First-principles data

Crystal  System  Theory  Remark  Result
short-circuited TiN(111)/ZrO2(001)/TiN(111) capacitor with a polar Pca2_1 film and Ti-terminated electrodes  8 cation planes thick, rock-salt TiN strained to fit the film, abrupt single-domain model, polarization counted from cubic fluorite, with 1 O removed for each outermost cation at its top interface, polarized toward the top interface, at the interface that the polarization points away from  r2SCAN+rVV10  not checked against measurements; the film became distorted at an interface  areal density of contacts from the film's O to the electrode's Ti 22.5 per nm²; shortest length of contacts from the film's O to the electrode's Ti 2.07 Å; mean length of contacts from the film's O to the electrode's Ti 2.15 Å; areal density of contacts from the film's Zr to the electrode's Ti 25.0 per nm²; shortest length of contacts from the film's Zr to the electrode's Ti 2.90 Å; mean length of contacts from the film's Zr to the electrode's Ti 3.42 Å
a shorted capacitor of polar (Pca21) Hf0.5Zr0.5O2 (001) between N-ended TiN(111) electrodes  4 cation planes thick, ordered alloy, rock-salt TiN strained to fit the film, abrupt single-domain model, polarization counted from cubic fluorite, polarity named as it started, at the interface that the polarization points toward  r2SCAN+rVV10  not checked against measurements; the film didn't stay uniform, so its phase and any polarization are only the starting ones; an electrode reconstructed; the film reconstructed here  areal density of contacts from the film's O to the electrode's Ti 1.3 per nm²; shortest length of contacts from the film's O to the electrode's Ti 2.05 Å; mean length of contacts from the film's O to the electrode's Ti 2.05 Å; areal density of contacts from the film's Hf to the electrode's N 6.3 per nm²; shortest length of contacts from the film's Hf to the electrode's N 2.23 Å; mean length of contacts from the film's Hf to the electrode's N 2.52 Å